DFT results

amorphous SiO2 with 4.1 OH per nm², reaction [C5H13O2Si]* + Mo(CO)6 → [C5H13O2Si]Mo(CO)5* + CO at a full inhibitor layer of trimethoxy(propyl)silane (bound by Si(nPr)(OMe)3 + H* → SiC5H13O2* + CH4O; 2.8 per nm²), 1.45 nm² cell, gas at 10 Pa
functional: transition-state theory on optB88-vdW//r2SCAN+rVV10
remark: not checked against measurements; one patch of a glass that a learned potential made; the slab has a lower form; with estimated vibrations
log₁₀ of the net reaction rate per surface site (s⁻¹) at 150 °C, side reactions ignored: -12.5
log₁₀ of the net reaction rate per surface site (s⁻¹) at 250 °C, side reactions ignored: -10.2
log₁₀ of the net reaction rate per surface site (s⁻¹) at 350 °C, side reactions ignored: -8.6